Simulation summary

Crystal & Space group & System & Method & Mean distance to the nearest neighbour [Å] & Distance between the film's outermost nuclei [Å] & Shortest distance between two atoms [Å] \\
\hline
(0001)-oriented K₃P surface & P6₃/mmc, No. 194 & 5.1 Å thick film & GGA-PBE & 3.422 & 3.533 & 3.312 \\